* single Cu atom adsorbed on the Ag(111) surface at a biaxial tensile strain of 3%: r²SCAN+rVV10 minimum adatom–Ag distance in the ground-state adsorption geometry 2.52 Å, adatom z coordinate at its ground-state site, with the clean surface's topmost atom at z = 0 1.80 Å, Bader charge at the most stable site 0.03 e, abs(μ_spin) on the adatom (Hirshfeld, lowest site) 0.00 μB, ΔE_hcp-fcc 0.010 eV